Simulation summary

Compound, System, Method, Remark, Result
"Zr-doped 2H-MoS2 (P63/mmc, 12.5% of Mo sites substituted, 2.3×10²¹ cm⁻³)", "bulk layered crystal, periodic array of neutral dopants, at the undoped r2SCAN+rVV10 lattice, no spin-orbit coupling", TASK on r²SCAN+rVV10 geometries, not checked against measurements, energy of the conduction valley at K relative to the valley between Γ and K (undoped host) -0.072 eV
2H-phase MoS2 (P63/mmc) with 2.08% Sb-for-S substitution (dopant concentration 7.7×10²⁰ cm⁻³), "bulk layered crystal, periodic array of neutral dopants, at the undoped r2SCAN+rVV10 lattice, no spin-orbit coupling", TASK on r²SCAN+rVV10 geometries, not checked against measurements, energy of the conduction valley at K relative to the valley between Γ and K (undoped host) -0.072 eV; change on doping in the energy of the conduction valley at K relative to the valley between Γ and K 0.063 eV